Calculated properties

In2BNP2 (space group Cm, monoclinic) by PET-MAD-S 1.6 (machine-learned potential) -> ΔHf -0.2 eV atom⁻¹
Zr2Cu2Si2AsP (space group P4mm, tetragonal) by LAK -> ΔHf -0.7 eV atom⁻¹
Y3Zr intermetallic (space group Pm-3m, cubic) by HSE06 -> ΔHf 0.2 eV atom⁻¹
V2IrC (space group R3m) by SOGGA (remark: doubtful: it includes the strain energy of another functional's geometry) -> ΔHf -0.6 eV atom⁻¹
thallium cadmium lead bromide Tl2CdPbBr6 (space group R3, rhombohedral) by PBEsol -> ΔHf -0.9 eV atom⁻¹
NbIr2 intermetallic (space group I4/mmm, tetragonal) by BLYP -> ΔHf -0.3 eV atom⁻¹
zinc cadmium mercury oxide ZnCdHgO3 (space group P1, triclinic) by r2SCAN -> ΔHf -1.0 eV atom⁻¹
CaBiO2I (space group Cmcm, orthorhombic) by HSE06 -> ΔHf -1.9 eV atom⁻¹
potassium vanadium oxide K3VO8 (space group I-42m, tetragonal) by r2SCAN+D3(BJ) -> ΔHf -1.5 eV atom⁻¹
Sr6As3ICl2 (space group C2/m) by TM -> ΔHf -1.7 eV atom⁻¹
Rh3P3I4Cl2 (space group Cm, monoclinic) by rVV10 -> ΔHf -0.6 eV atom⁻¹
calcium gold tin germanide CaAu3SnGe (space group P-6m2, hexagonal) by PBEsol -> ΔHf -0.3 eV atom⁻¹